Calculations on RuCuAl (F-43m) with MS2 yield a formation energy from the elements of 0.3 eV/atom.
Calculations on BaSrZr2O6 (Amm2) (Amm2 symmetry before relaxation) with PBE yield an average electron effective mass of 0.53 mₑ.